With DFT (r2SCAN), we obtain for tantalum titanium silicide (TaTi3Si4) [Pmmm] (+1.6% biaxial strain in the (001) plane) a maximum first-shell bond length around titanium of 2.923 Å and an ε⊥ (normal to the (001) plane) of -1.525 %.